[rSCAN] Sb4Se3Te3, two-dimensional (2D) nanosheet, biaxial strain ε_∥ = +1.5%: electron affinity = 5.1 eV
[HSE06@PBE] HfZrO4, two-dimensional (2D) nanosheet, in-plane uniaxial ε = +2%, ⊥ shortest lattice translation, other dimensions kept constant: electron affinity = 2.5 eV
[LDA] MoS2, two-dimensional (2D) nanosheet, uniaxial Δa/a_0 = +1%, with a the shortest lattice vector: electron affinity = 4.2 eV
[HSE03] Bi5SbS9, sheet, +1% biaxial strain in its plane: electron affinity = 5.3 eV